- MoHg₇As₆P₆O (P1, #1): DFT-HSE06 computed Eg 0.74 eV
- LiMoIn₂₆P₂₆ (R3m, #160): DFT-HSE06 computed Eg 0.58 eV